Simulation summary

Q: What does r2SCAN-D4//ωB97X-D3(BJ) give for the gas-phase dissociative ionization e⁻ + iPrCpH → C5H5 (SMILES [C]1=CC=CC1) + iPr⁺ + 2 e⁻ (parent molecule: 1-isopropylcyclopentadiene)?
A: The thermodynamic threshold energy at 0 K is 11.47 eV.

Q: What does harmonic transition-state theory on r2SCAN+rVV10//rev-vdW-DF2 give for CH$_{2}$CNH_ad → CH$_{2}$CN_ad + H_ad on IrSi (011) (Si-terminated, axes b < a < c) (remark: the same calculation in rev-vdW-DF2 missed its lab check on barriers)?
A: The log10 of the forward rate constant in s⁻¹ at 200 °C is -2.8, the log10 of the forward rate constant in s⁻¹ at 300 °C is 0.0, the log10 of the forward rate constant in s⁻¹ at 400 °C is 1.9, the base-10 logarithm of the per-site reverse rate constant in s⁻¹ at 300 °C and unit coverages is 1.3 and the log10 of the reaction probability per gas-surface collision at 300 °C is 0.0.

Task: estimate the r2SCAN+rVV10 result for the initially clean (100) surface of NiO after 2.9 O per nm² have each been replaced by 2 Cl (1.38 nm² cell) (remark: a rebuilt layer, which a real surface needn't reach).
Answer: Bader charge before modification (mean), lifted surface Ni bonded to 4 added Cl 1.24 e, ⟨q$_{Bader}$⟩ after modification, lifted surface Ni bonded to 4 added Cl 1.10 e, mean d(Ni–O) of intact back bonds before modification (lifted surface Ni bearing 4 added Cl) 2.072 Å and mean d(Ni–O) of intact back bonds after modification (lifted surface Ni bearing 4 added Cl) 1.942 Å

Task: estimate the ωB97M-V//r2SCAN+rVV10 result for AlMe3 adsorbed on β-Si3N4(0001) with 6.0 F and 6.0 NH per nm² (coverage 0.67 per nm², intact) (remark: not checked against measurements; at best metastable, as a reacted form is lower in r2SCAN+rVV10).
Answer: ΔE$_{ads}$ relative to ½ Al2(CH3)6(g) -0.25 eV

Task: estimate the ωB97M-V//r2SCAN+rVV10 result for AlMe2Cl adsorbed on bare 4H-SiC(11-20) (coverage 0.93 per nm², intact) (remark: the same calculation in r2SCAN+rVV10 missed its lab check; counts from the monomer, though the vapour can be largely dimers).
Answer: E$_{slab}$+ads − E$_{slab}$ − E$_{ads}$,free -3.51 eV

Task: estimate the HSE06 hybrid DFT result for Al on Si's site next to interstitial H in alpha-quartz SiO2 (space group P3221) (charge -1, spin 1/2, about C1 symmetry, nucleus: O with 2 Si at 1.61 to 1.62 Å, 2.45 Å from the atom with the most spin) (remark: this charge is never the stable one).
Answer: isotropic hyperfine parameter a for ¹⁷O -12.4 MHz, ¹⁷O anisotropic HFCC A$_{aniso}$ (A∥ = A$_{iso}$ + 2A_aniso) -3.53 MHz, eQV_zz/h at the ¹⁷O nucleus -5.41 MHz, η$_{EFG}$ 0.25, ∫(ρ↑ − ρ↓) dV over the atom's Voronoi cell 0.019 electrons and site-projected net spin of s character (PAW sphere) 0.002 electrons

Q: What does PBEsol ΔSCF on r2SCAN+rVV10 geometries give for a Cl atom (in Cl5Si2; bonded to Si; Cl-Si 2.12 Å; one of 3 alike) of reacted Si2Cl6 (split into Cl5Si2 (on Cu) and Cl (on Cu)) on clean Cu(111) surface (coverage 1.14 per nm²) (remark: its lab check passed, but had no case like this; other products may be lower)?
A: The Fermi-referenced Cl 2p3/2 XPS binding energy calibrated to a single measured peak is 198.89 eV.

Task: estimate the r2SCAN ΔSCF result for a Si-on-Zr substitution adjacent to a C-on-O substitution in monoclinic ZrO$_{2}$ (space group P2$_{1}$/c) (charge +2, on the O site with 3 Zr at 2.05 to 2.16 Å, atom: C with 2 O at 1.43 to 1.47 Å, 1 Si at 1.85 Å and 1 Zr at 2.44 Å, part of the defect) (remark: such values missed their lab check).
Answer: C 1s BE shift due to initial-state effects, relative to the C_i defect at q = +4 -5.49 eV

Q: What does HSE06 hybrid DFT give for a F-on-N substitution in wurtzite GaN (space group P6$_{3}$mc) (net spin 1 μB at charge +1 and 0 μB at charge 0) (remark: one charge is never the lowest (negative U); such energies were too low in their lab check)?
A: The vertical defect-to-conduction-band transition energy, initial charge 0 is 1.98 eV and the vertical emission energy for radiative capture of a hole by the defect in charge state 0 is 1.24 eV.

Q: What does optB88-vdW//rev-vdW-DF2 give for the reaction cyclo[C(CH3)(O)CHCHCHCH]* → (MeCp)* + O* on Ru(0001) (remark: not checked against measurements)?
A: The reaction energy with each species adsorbed separately is -1.40 eV.

Task: estimate the rev-vdW-DF2//r2SCAN+rVV10 result for HF adsorbed on NH$_{2}$/NH$_{3}$-terminated AlN(0001), 3 NH$_{2}$ and 1 NH$_{3}$ per 4 top Al atoms (coverage 1.00 per nm², reacted: split into F (on Al) and H (on N), 1 F-H bond opened) (remark: not checked against measurements; the slab has an unscreened polarization field; other products may be lower).
Answer: reactive adsorption energy relative to the gas-phase molecule (negative = exothermic) -1.58 eV

Task: estimate the CCSD(T)//ωB97X-D3(BJ) result for the reaction IrCl2(NH2)(g) → IrCl(NH2)(g) + Cl(g) (remark: not checked against measurements; includes a large, rough spin-orbit shift; a ground state's spin is unsure; spin-contaminated).
Answer: bond strength (BDE, 0 K) 3.13 eV

Task: estimate the r2SCAN+rVV10 result for Pca2₁ HfO$_{2}$ with 12.5% Ti on the cation sites (stress-free, one quasi-random Hf28Ti4O64 cell, uniform polarization reversal with oxygen crossing the cation planes, through Pbcm) (remark: this method missed its lab check; real films switch at far lower fields).
Answer: intrinsic coercive field from max. dE/dP along the path, forward switching 15.3 MV/cm and intrinsic coercive field from the maximum slope of the switching path, backward 15.2 MV/cm

Task: estimate the HSE06 hybrid DFT result for La,Ti-codoped polar orthorhombic (Pca2_1) ZrO$_{2}$ with La on 12.5% and Ti on 6.25% of the cation sites and compensating vacancies on 3.12% of the O sites (stress-free, one quasi-random Zr26La4Ti2O62 cell, single domain, axis 1 the long one and 3 along the polarization as counted from fluorite) (remark: not checked against measurements; the polar phase is strongly distorted).
Answer: piezoelectric coefficient d$_{31}$ 8.4 pm/V, piezoelectric coefficient d$_{32}$ -6.6 pm/V, piezoelectric coefficient d$_{15}$ 9.4 pm/V and piezoelectric coefficient d$_{24}$ 71.6 pm/V

Q: What does PBE0-D3(BJ)//ωB97X-D3(BJ) give for the gas-phase dissociative ionization e⁻ + tBuNHNH2 → (CH3)2CNHNH2⁺ + CH3 + 2 e⁻ (parent molecule: tert-butylhydrazine)?
A: The thermodynamic threshold energy at 0 K is 8.39 eV.

Q: What does LAK on r2SCAN geometries give for a Ga atom (with a share of the trapped electrons; neighbours O at 1.89, 1.98 and 2.07 Å; nearest metal Ga at 2.64 Å; 1.42 Å from the defect) at an O vacancy (charge 0; the missing O was bonded to 3 Ga; nearest metals Ga at 1.4 Å, Ga at 1.6 Å, Ga at 2.3 Å, Zn at 3.2 Å and Ga at 3.3 Å) in a-Ga-Zn-O (cation ratio Ga:Zn = 2:1) (remark: such values missed their lab check; a learned potential made the glass; the sign means little, as η is near 1)?
A: The ⁷¹Ga quadrupole coupling constant (C_Q) is -30.9 MHz and the quadrupolar asymmetry is 0.97.

Task: estimate the LAK on r2SCAN geometries result for an H atom (of a hydroxyl; nearest O at 0.985 and 1.85 Å; its O has In at 2.13 Å (which has 6 O), In at 2.16 Å (5 O), Ga at 2.28 Å (6 O)) at interstitial H (charge +1; as a hydroxyl; nearest metals In at 2.6 Å, Ga at 2.8 Å, In at 2.8 Å, Ga at 3.0 Å and Ga at 3.0 Å) in a-In-Ga-O (cation ratio In:Ga = 1:1) (remark: such values missed their lab check, which had only other elements; a learned potential made the glass).
Answer: ²H quadrupole coupling C_Q (eQV_zz/h) 0.230 MHz and quadrupolar asymmetry 0.03

Task: estimate the GGA-PBEsol result for the fcc Cu(111) / 7 atomic planes of hcp Ru(0001) / fcc Cu(111) junction (listed from the bottom up, matched at 13:12:13 surface cells, strained by up to 1.8%, each crystal's close-packed rows turned from the last one's by 16° then 16°, the two leads aligned) (remark: the same calculation in r2SCAN missed its lab check; an idealized interface).
Answer: adhesion energy between the ruthenium layer and the upper copper 3.57 J/m^2

Task: estimate the r2SCAN + Landauer transport result for C at the Σ75 (3 $\bar{4}$ 0)/(2 $\bar{1}$1 10) 52.2° asymmetric GB in CsCl-type NiAl (lowest arrangement found, 1.63 solute atoms per nm²) (remark: this method missed its lab check on pure metals' clean boundaries; the solute changed the boundary's structure; may not be converged).
Answer: ΔRA relative to the clean boundary 0.049 fΩ m², area-specific resistance 0.771 fΩ m², R̄ (incident from (3 $\bar{4}$ 0) grain) 44.0 %, R̄ (incident from (2 $\bar{1}$1 10) grain) 44.5 % and Landauer conductance per unit area 0.5741 ×10¹⁵ S/m²

Task: estimate the TASK on r2SCAN geometries result for the monoclinic β polymorph of Ga$_{2}$O$_{3}$ (C2/m) with Ga-site Mo doping (site fraction 8.33%, dopant density 3.2×10²¹/cm³) (periodic array of neutral dopants, site beside 6 O, at the undoped r2SCAN lattice, no spin-orbit coupling) (remark: not checked against measurements).
Answer: calculated mean energy of the majority-spin Mo d level in the gap (above the valence band edge) 2.80 eV, calculated bottom of the majority-spin Mo d level in the gap (above the valence band edge) 2.42 eV, calculated top of the majority-spin Mo d level in the gap (above the valence band edge) 3.01 eV, filling of the majority-spin Mo d level in the gap 100 % and share on Mo of the majority-spin Mo d level in the gap 80 %

Q: What does optB86b-vdW give for a 5-layer stack of MoS2 in AbA BcB AbA BcB CbC stacking (sites lettered from the bottom, anions in capitals) (remark: not checked against measurements)?
A: The cell parameter a (kept at the isolated-layer value) is 3.161 Å, the layer-layer binding energy per vdW interface is 25.26 meV/Å², the electrostatic potential step Δφ across the slab (vacuum above minus below) is -59.5 mV and the perpendicular 2D polarization P$_{⊥}$ (positive from bottom to top) is -0.527 pC/m.

Q: What does LC-ωPBE-D3(BJ)/SMD//B3LYP-D4 give for the splitting of the Si(OH)-Si bond by HF$_{2}$⁻ beneath the dimer of a water-solvated nine-atom Si(100) cage with dangling bonds saturated by hydrogen (3 further explicit waters, etchant at 1 mol/L, associative path) (remark: this method missed its lab check; the change with temperature is unreliable)?
A: The log₁₀(k$_{TST}$/s⁻¹) per bond (80 °C, [etchant] = 1 M) is -0.8.

Q: What does r2SCAN ΔSCF on r2SCAN+rVV10 geometries give for an In atom (in C2H6In; bonded to 2 C, and to 2 Si and 2 Ti of the surface) of reacted InMe3 (split into C2H6In (on Si and Ti) and CH3 (on Si)) on bare C54-phase TiSi$_{2}$(001) (coverage 0.64 per nm²) (remark: its lab check passed, but had no case like this; the thin slab distorts; the surface is metastable, as it has a lower form; its calibration, in a metal, may not carry over; other products may be lower)?
A: The Fermi-referenced In 3d5/2 XPS binding energy calibrated to a single measured peak is 444.13 eV.

Q: What does DD-RSH-CAM give for a Cr-on-Ti substitution in cubic perovskite SrTiO$_{3}$ (remark: a further charge may be stable; this method missed its lab check)?
A: The highest thermodynamically stable charge state is 2 e and the lowest stable defect charge state is -1 e.

Task: estimate the r2SCAN+rVV10 result for (0001)-oriented α-Al$_{2}$O$_{3}$ with 10.2 HCl/nm² adsorbed on a previously adsorbate-free surface (1.37 nm² cell) (remark: a rebuilt layer, which a real surface needn't reach; from a provisional projection).
Answer: mean ICOHP of the intact Al–O back bonds before modification, for surface Al bonded to 1 Cl of the added atoms -6.94 eV and mean ICOHP per intact Al–O back bond in the modified surface, surface Al carrying 1 added Cl -5.93 eV

Q: What does GGA-PBEsol give for Mg1 Ru2 Sc3 (space group P4/mmm) (r2SCAN structure)?
A: The ρλ along the a axis at constant λ is 12.9 ×10⁻¹⁶ Ω m², the ρ₀λ product along c (constant mean free path approximation) is 10.6 ×10⁻¹⁶ Ω m² and the ρ$_{0λ}$ from the directionally averaged conductivity in the constant-mean-free-path approximation is 12.1 ×10⁻¹⁶ Ω m².

Task: estimate the LAK with a full core hole on r2SCAN geometries result for an O atom (of a hydroxyl; neighbours Zn at 2.03 Å (which has 4 O), Zn at 2.11 Å (4 O), Zn at 2.12 Å (4 O); H at 0.971 Å; 0.97 Å from the defect) at interstitial H (charge +1; as a hydroxyl; nearest metals Zn at 2.5 Å, Zn at 2.6 Å, Zn at 2.6 Å, In at 2.7 Å and In at 3.2 Å) in InGaZnO$_{4}$ (amorphous, low density, 5.24 g/cm³) (1 eV broadening, energy scale calibrated to ZnO's measured peak) (remark: such values missed their lab check; a learned potential made the glass; includes a lasting rearrangement of the glass).
Answer: E$_{onset}$ (O K-edge, σ = 0.25 Mb) 533.26 eV, E$_{centroid}$ (O K-edge XAS, 528–548 eV) 538.97 eV, location of the 1st of 2 maxima in the O K-edge absorption cross-section 535.9 eV and E$_{peak}$ (O K-edge XAS, 2nd of 2 peaks) 537.8 eV

Q: What does HSE06 + Boltzmann transport with a constant mean free path give for L12 LaPd$_{3}$ (r2SCAN structure) (remark: not checked against measurements)?
A: The [ρ(B) − ρ(0)]/ρ(0) (orbital, B ⊥ J, mean of three axes, Bλ = 100 T nm) is 0.17 %, the [ρ(B) − ρ(0)]/ρ(0) (orbital, B ⊥ J, mean of three axes, Bλ = 1000 T nm) is 12 %, the ordinary (orbital) longitudinal magnetoresistance averaged over three axes at a field–mean-free-path product of 100 T nm is 0.23 % and the ordinary (orbital) longitudinal magnetoresistance averaged over three axes at a field–mean-free-path product of 1000 T nm is 14 %.

Task: estimate the r2SCAN meta-GGA result for an In atom (with a share of the trapped electrons; neighbours O at 2.13, 2.18, 2.18 and 2.45 Å; nearest metal In at 2.80 Å; 5.24 Å from the defect) at interstitial H (charge -1; as a hydroxyl; nearest metals In at 2.6 Å, In at 2.6 Å, Zn at 2.7 Å, In at 2.7 Å and Zn at 2.7 Å) in amorphous In-Zn oxide (In:Zn = 1:1) (remark: a learned potential made the glass; the structure isn't a minimum in HSE06; it may ionize in a larger cell; metals trap two of the electrons, and in HSE06 such forms are almost never as stable as charge +1; includes a lasting rearrangement of the glass).
Answer: s-electron gain inside the atomic sphere vs. the same atom with no defect 0.16

Task: estimate the r2SCAN meta-GGA result for a Ga atom (bonded to 4 O; 3.35 Å from the defect) at an O vacancy holding one H (charge +1; as H on metal; the missing O was bonded to 4 In; nearest metals In at 2.1 Å, In at 2.3 Å, In at 2.3 Å, In at 2.5 Å and Ga at 3.5 Å) in amorphous indium gallium zinc oxide with an atomic ratio of In:Ga:Zn = 3:1:2 (remark: such values missed their lab check; a learned potential made the glass).
Answer: ⁷¹Ga quadrupole coupling constant (C_Q) 18.5 MHz and quadrupolar asymmetry 0.52

Q: What does r2SCAN+rVV10//rev-vdW-DF2 give for CH$_{3}$NH$_{2}$ adsorbed on the Al-terminated RuAl(100) surface (remark: the same calculation in rev-vdW-DF2 missed its lab check on binding energies; the program warned about an electronic state)?
A: The adsorption Gibbs free energy ΔG$_{ads}$(T, p) at T = 200 °C and p = 10 Pa, harmonic approximation is 0.05 eV, the adsorption Gibbs free energy ΔG$_{ads}$(T, p) at T = 300 °C and p = 10 Pa, harmonic approximation is 0.29 eV and the adsorption Gibbs free energy ΔG$_{ads}$(T, p) at T = 400 °C and p = 10 Pa, harmonic approximation is 0.53 eV.

Q: What does G0W0@r2SCAN + r2SCAN relaxation energies give for the As interstitial in c-BP (remark: a lower state may be missing; not converged with the cell's size; not checked against measurements)?
A: The (0/+) thermodynamic transition level above the valence band edge is 0.65 eV and the (−/0) thermodynamic transition level above the valence band edge is 1.36 eV.